Calculations on Au3 Cu3 Ni2 [P2/m] with LDA yield an E$_{mix}$ (ref. NiCu$_{3}$ and NiAu$_{3}$, both R$\bar{3}$m) of -20.55 meV/atom.